DFT results

tetragonal ordered Sr$_{0.5}$Ca$_{0.5}$RuSi$_{0.25}$Ge$_{0.75}$ (space group I4mm)
functional: r2SCAN+SOC
DOS near E$_F$ (about ±0.4 eV): 0.394 states/eV per atom